Ag2ZnSiTe4 (I-4, No. 82), temperature: 600, bands: hse06, carriers: electrons, doping: 19 by r2SCAN's bands fitted to HSE06's (with spin-orbit coupling) → band gap of the bands used, in HSE06 with spin-orbit coupling 1.38 eV
CaHfZrN3 (P-3m1) by DFT (r2SCAN) → shear modulus 152 GPa, Young's modulus 365 GPa
beta-GaS by TASK → calculated band gap 2.8 eV [experimental value: band gap = 2.5 eV]
TiMoH2S2 (Pmc21) by r2SCAN+rVV10 → density 5.01 g/cm³, energy above competing phases 168 meV/atom, cohesive energy 4.27 eV/atom, states at Fermi level 0.13 per eV per atom